Calculated properties

TiN(111) ending in a complete oxygen layer at the would-be nitrogen sites, with every third O atom bonded to H, reaction O-H* + Hf(OtBu)4 → O-Hf(OtBu)3* + tBuOH (Hf(OtBu)4 = tetrakis(tert-butoxo)hafnium), in-plane cell area 1.62 nm² | optB88-vdW//r2SCAN+rVV10 (remark: not checked against measurements) | ΔE$_{rxn}$ (separated reactants → separated products): -1.71 eV
amorphous HfO$_2$ with 6.7 OH/nm², reaction O-H* + HfCl4 → O-HfCl3* + HCl at a full inhibitor layer of methanethiol (bound by MeSH + OH* → CH3S* + H2O; 3.3 per nm²), 1.19 nm² periodic slab, gas held at 10 Pa | transition-state theory on ωB97M-V//r2SCAN+rVV10 (remark: not checked against measurements; one patch of a glass that a learned potential made; with estimated vibrations) | Arrhenius activation energy at 250 °C, relative to the adsorbed state: 0.56 eV | log10[k(250 °C)/s⁻¹] for the adsorbed precursor state reacting: 7.7 | log10 of the backward rate constant (s⁻¹) at 250 °C: 7.2 | Arrhenius activation energy for desorption of the gaseous product at 250 °C: 0.27 eV | log10 of the rate coefficient for desorption of the gaseous product in s⁻¹ at 250 °C: 11.6 | base-10 logarithm of the reactive sticking coefficient, 250 °C: 0.0
bare Cu(111), reaction [C8H17O3P]H* + HfCl4 → [C8H17O3P]HfCl3* + HCl at a full inhibitor layer of octylphosphonic acid (bound by OctPO3H2 → PC8H18O3* + ½ H2; 5.4 per nm²), less one molecule per cell,, 1.48 nm² cell | optB88-vdW//r2SCAN+rVV10 (remark: not checked against measurements; the reference layer relaxed to a lower form; the top may be a constrained point on the way into the layer) | E$_{TS}$ relative to the separated reactants: 0.61 eV
bare W(110), reaction [C3H2N2]H* + Hf(NMe2)4 → [C3H2N2]Hf(NMe2)3* + HNMe2 (Hf(NMe2)4 = tetrakis(dimethylamido)hafnium) at a full inhibitor layer of imidazole (bound by imidazole → C3H3N2* + ½ H2; 6.1 per nm²), less one molecule per cell,, 1.48 nm² cell, gas at 10 Pa | transition-state theory on rev-vdW-DF2//r2SCAN+rVV10 (remark: not checked against measurements; with estimated vibrations) | Arrhenius activation energy at 250 °C, relative to the adsorbed state: 1.29 eV | log10[k(250 °C)/s⁻¹] for the adsorbed precursor state reacting: -3.9 | log10 of the backward rate constant (s⁻¹) at 250 °C: 9.3 | base-10 logarithm of the reactive sticking coefficient, 250 °C: -14.3